GaAlS₃ (Pnma, orthorhombic), (010) slab, film 7.1 angstroms in thickness
functional: HISS
calculated smallest direct gap: 4.348 eV

HfTi₂SnS₈ (P2/m, monoclinic), neutral oxygen at an interstitial site (Oᵢ), 24-atom supercell, referenced to the pure elements
functional: rev-vdW-DF2
formation energy: -1.33 eV